Calculated properties

Q: What does r2SCAN with HSE06 band edges give for a Ga-on-In substitution ($\mathrm{Ga_{In}}$) in monoclinic ordered In$_{0.125}$Al$_{0.875}$N (No. 8) (ordered alloy, Ga and In chemical potentials of -1.1 and 0 eV, respectively, referenced to the pure elements) (remark: not checked against measurements)?
A: The energy of formation for net charge 0 with the electron chemical potential at the VBM is -0.72 eV and the E$_{form}$ (E$_F$ at midgap) is -0.72 eV.

Task: estimate the B2GP-PLYP-D3(BJ)//ωB97X-D3(BJ) result for the gas-phase dissociation Ru(Me-amd)(CO)2 → Ru(Me-amd)(CO) + CO (Me-amd: N,N'-dimethylacetamidinato) (remark: not checked against measurements).
Answer: bond strength (BDE, 0 K) 2.49 eV

Task: estimate the transition-state theory on r2SCAN+rVV10 result for the reaction N-H* + MoCl5 → N-MoCl4* + HCl at a full inhibitor layer of CF3COOH (bound by CF3COOH + NH2* → C2O2F3* + NH3; 3.4 per nm²), less one molecule per cell, on a-Si$_3$N$_4$ slab terminated by NH$_2$ (4.3 nm⁻²) and NH (4.3 nm⁻²) (at a gas pressure of 10 Pa, in a 1.16 nm² simulation cell) (remark: not checked against measurements; its edge-sharing tetrahedra may be unusually reactive; one patch of a glass that a learned potential made; the slab has a lower form; with estimated vibrations).
Answer: log10(r$_{net}$ / s⁻¹) per site at 250 °C, competing reactions neglected -2.6, log10(r$_{net}$ / s⁻¹) per site at 400 °C, competing reactions neglected -2.2 and log10(r$_{net}$ / s⁻¹) per site at 550 °C, competing reactions neglected -2.0

Q: What does r2SCAN give for the Mg-decorated Σ3(112)/[1$\bar{1}$0] STGB in fcc-Al (on Al sites, solute coverage 2.56 atoms/nm²) (remark: the solute changed the boundary's structure)?
A: The shortest magnesium-aluminum distance is 2.81 Å and the solute-induced expansion normal to the boundary (relative to the clean boundary) is -0.16 Å.

Q: What does ωB97M-V/SMD//B3LYP-D4 with no outer waters give for [Ag(C$_6$H$_5$N$_3$)(H$_2$O)$_3$]⁺(aq) (roughly tetrahedral, singlet, ligand bound by 1 ring N, protonated at ring N; ligand, in any protonation state: benzotriazole) (remark: a structure keeps a stray imaginary mode)?
A: The highest occupied MO energy is -9.238 eV, the lowest unoccupied MO energy (orbital may be spatially diffuse) is 0.199 eV, the continuum solvation energy is -263.2 kJ/mol and the μ (center-of-mass origin) is 6.47 D.

Task: estimate the ωB97M-V//ωB97X-D3(BJ) result for removal of a neutral SH fragment from Se(SH)$_2$⁺ in vacuum to leave Se(SH)⁺ (remark: not checked against measurements; a ground state's spin is unsure).
Answer: fragmentation energy at 0 K 2.64 eV

Q: What does r2SCAN+rVV10 give for single Fe atom on free-standing graphene with a six-atom vacancy (one ring removed) whose 6 edge atoms are each terminated by one F (at the saddle point for penetration through the sheet)?
A: The out-of-plane distance from the centre plane of the sheet is 1.23 Å, the net Bader charge of Fe is 0.93 e, the Hirshfeld spin population of Fe, N↑ − N↓ is 2.34 μ_B, the net spin magnetization is 2 μ_B, the distance of closest approach between Fe and C atoms is 1.88 Å and the distance of closest approach between Fe and F atoms is 1.91 Å.

Task: estimate the r2SCAN+rVV10 result for the reaction [C5H4N]* + Ru(dmbd)(CO)3 → [C5H4N]Ru(dmbd)(CO)2* + CO (Ru(dmbd)(CO)3 = tricarbonyl(2,3-dimethylbutadiene)ruthenium) at a full inhibitor layer of pyridine (bound by pyridine → C5H4N* + ½ H2; 4.5 per nm²), less one molecule per cell, on pristine TiN(100) (surface cell area 1.78 nm²) (remark: not checked against measurements; from a constrained structure, not a true saddle; its electronic state is in doubt).
Answer: activation barrier from the adsorbed state 4.07 eV

Q: What does r2SCAN molecular dynamics give for one impact of a neutral 14 eV Ar atom on graphite(0001) (incident at 45° from the normal, on a line that passes 1.47 Å from C at the top and 0.92 Å from C at the top, slab at 0 K, depths below the host's highest atom, negative above it) (remark: one trajectory, not a mean)?
A: The depth of the incident particle at 1.3 fs is -3.41 Å, the depth of the incident particle at 9.2 fs is -2.95 Å, the depth of the incident particle at 17.2 fs is -2.50 Å, the depth of the incident particle at 25.4 fs is -2.07 Å, the depth of the incident particle at 34.8 fs is -1.72 Å and the depth of the incident particle at 46.1 fs is -1.63 Å.

Q: What does r2SCAN with semicore states give for an O atom (bonded to 2 Ga and 1 Zn at 1.83 to 2.04 Å) in low-density amorphous InGaZnO$_4$ (5.24 g/cm³) (pristine, quenched model 6) (remark: such values missed their lab check; a learned potential made the glass)?
A: The oxygen-17 quadrupolar coupling C_Q is 5.19 MHz.

Task: estimate the a mean-field microkinetic model on r2SCAN+rVV10//rev-vdW-DF2 (worse than guessing on published processes) result for AB-type thermal ALD of Rh on Rh(211) (A = [RhCl(CO)$_2$]2, B = HCOOH) (doses: 10 Pa for 2 s then 100 Pa for 10 s, with 5 s purges) (remark: this model missed its lab check; every site acts as a step edge in the model; the model has no sink for the precursor's carbon, so any that stays limits growth; the slab's lower magnetic state isn't used; self-limited growth).
Answer: net growth per cycle (GPC) of Rh at 200 °C 9.2 atoms/nm²

Task: estimate the r2SCAN+rVV10 result for a neutral Sn atom on Si's site in −1.5% biaxially strained Si(001)-2×1 with H termination (cell area 2.29 nm²) (remark: this method missed its lab check).
Answer: segregation energy from the ninth atomic layer to the sixth atomic layer (negative if favourable) -0.01 eV

Task: estimate the RPBE//r2SCAN+rVV10 result for Ir(111) + 1.3 Br/nm² (adsorbed on the bare surface) (0.76 nm² supercell) (remark: r2SCAN+rVV10 missed its lab check on level shifts).
Answer: electronic work function 4.92 eV and Δφ vs. the unmodified surface -0.44 eV

Task: estimate the scalar-relativistic CCSD(T) result for an isolated neutral C–Al atom pair (lowest state found, E(AB) − E(A) − E(B)) (remark: not checked against measurements).
Answer: E$_{int}$ at R = 1.3 Å 4.618 eV, E$_{int}$ at R = 1.4 Å 1.605 eV, E$_{int}$ at R = 1.5 Å -0.373 eV and E$_{int}$ at R = 1.6 Å -1.821 eV

Task: estimate the r2SCAN ΔSCF on r2SCAN+rVV10 geometries result for a C atom (in C4H13N2Zr; bonded to 3 H and N; C-N 1.45 Å; one of 3 alike) of the adsorbed product of the step O-Zr(NMe2)3* → O-ZrH(NMe2)2* + MeN=CH2 (earlier: Zr(NMe2)4 binds at O-H and loses NMe2 as HNMe2) on (101)-oriented α-cristobalite SiO$_2$ with a single-silanol surface concentration of 4.9 × 10¹⁴ cm⁻² (surface coverage 0.61 nm⁻²) (remark: not checked against measurements; the product may have lower forms).
Answer: change in C 1s binding energy from that of C bonded to 3 H and N in tetrakis(dimethylamino)zirconium vapour -0.10 eV, C 1s initial-state CLS (vs. C bonded to 3 H and N in gas-phase TDMAZr) 0.33 eV and final-state (screening) part of the C 1s shift (relative to C bonded to 3 H and N in gaseous Zr(NMe2)4) -0.43 eV

Task: estimate the r2SCAN+rVV10 result for the O vacancy paired with Al replacing Hf at a head-to-tail 90° domain wall parallel to (011) in the ferroelectric o-phase (Pca21) of Hf$_{0.5}$Zr$_{0.5}$O$_2$ (a twin that exchanges b and c, by the operation (a,c,b), cations ordered in planes that alternate along a, charge +1, defect at (0, 0, 0) and (0.25, -0.25, -0.25) of the non-polar parent's cell, 3-fold O site, one defect per 75 Å² of wall) (remark: not checked against measurements; the periodic cell distorts the wall's potential step; uncorrected for its images' field, which can attract the wall).
Answer: unsigned energy difference of the defect between the two domains 0.000 eV

Q: What does r2SCAN give for one Mg interstitial in hydrogenated amorphous silicon carbide, a-SiC:H, at 42% H (E$_F$ at midgap) (remark: not checked against measurements; the glass is a bond-switching model; no lower charge was tried)?
A: The energetically favoured charge state is 0.00 e.

Task: estimate the r2SCAN result for N at an interstitial site ($\mathrm{N_{i}}$) in m-ZrO$_2$ (charge state +1) (remark: such values missed their lab check).
Answer: average change in oxygen 1s binding energy from its perfect-crystal value for 2 atoms 1.5 Å from the defect center (initial-state approximation) 2.24 eV, O 1s XPS binding energy shift from the pristine host (initial-state approximation, one atom 2.4 Å away from the defect center) 0.21 eV, O 1s XPS binding energy shift from the pristine host (initial-state approximation, one atom 2.5 Å away from the defect center) 0.07 eV, O 1s XPS binding energy shift from the pristine host (initial-state approximation, one atom 2.7 Å away from the defect center) 0.08 eV, O 1s XPS binding energy shift from the pristine host (initial-state approximation, one atom 2.8 Å away from the defect center) 0.19 eV and O 1s XPS binding energy shift from the pristine host (initial-state approximation, one atom 3.0 Å away from the defect center) 0.34 eV

Q: What does transition-state theory on ωB97M-V//r2SCAN+rVV10 give for the reaction SiHCl(g) + H* → SiH2Cl* (insertion in a surface bond) at a surface Si atom on H-covered Si(001)-2×1 (2.36 nm² supercell) (remark: not checked against measurements)?
A: The common logarithm of the barrier-crossing frequency per free site, in s⁻¹, from the gas at 1 Torr and 400 °C is 4.1, the common logarithm of the barrier-crossing frequency per free site, in s⁻¹, from the gas at 1 Torr and 600 °C is 3.6, the common logarithm of the barrier-crossing frequency per free site, in s⁻¹, from the gas at 1 Torr and 800 °C is 3.4, the common logarithm of the barrier-crossing frequency per free site, in s⁻¹, from the gas at 1 Torr and 1000 °C is 3.2, the lg(k/s⁻¹), adsorbed state → TS, at 400 °C is 10.5 and the lg(k/s⁻¹), adsorbed state → TS, at 600 °C is 11.0.

Q: What does r2SCAN give for vacancy-assisted Co migration in tetragonal Mo$_2$N (No. 141) (on the Mo sublattice, in a pair with one Mo vacancy) (remark: this method missed its lab check; the host's order may not be its lowest; the perfect host can distort, which makes this less sure; may not be converged with the cell's size; a lower path may be missing)?
A: The diffusion activation energy at constant vacancy concentration is 2.79 eV.

Q: What does r2SCAN+rVV10 + harmonic transition-state theory on rescaled r2SCAN geometries and vibrations give for N hopping between interstitial positions in cubic Cu (No. 225) (at 1 bar N$_2$, assuming a dilute solution and no compound formation) (remark: the same calculation in r2SCAN missed its lab check on diffusivities)?
A: The log₁₀ of the permeability Φ (atoms m⁻¹ s⁻¹) at 100 °C is -22.2, the log₁₀ of the permeability Φ (atoms m⁻¹ s⁻¹) at 400 °C is -3.8 and the log₁₀ of the permeability Φ (atoms m⁻¹ s⁻¹) at 800 °C is 4.7.

Task: estimate the r2SCAN-D4//ωB97X-D3(BJ) result for gaseous TiCl(OMe)2 (name: chlorodimethoxotitanium) (remark: not checked against measurements; a ground state's spin is unsure).
Answer: adiabatic electron affinity (AEA) 0.45 eV and vertical electron detachment energy of the anion 0.90 eV

Task: estimate the PBEsol result for t-HfO$_2$ (space group P42/nmc) co-doped with 6.25% Y and 3.12% Si on cation sites plus 1.56% compensating V_O per O site (fully relaxed, single Hf$_{29}$Y$_2$SiO$_{63}$ SQS) (remark: the same calculation in r2SCAN+rVV10 missed its lab check).
Answer: E − E_Pca2_1 2.7 meV per formula unit

Task: estimate the ωB97M-V/SMD//B3LYP-D4 with no outer waters result for [Sr(C$_2$H$_4$NO$_2$)(H$_2$O)$_7$]⁺(aq) (dodecahedral, singlet, ligand bound by 1 carboxyl O; ligand, in any protonation state: glycinate).
Answer: Wiberg index of the strontium–carboxyl oxygen bond 0.05, minimum Sr–water Wiberg bond order 0.04 and greatest Sr–O$_w$ Wiberg index among the water ligands 0.06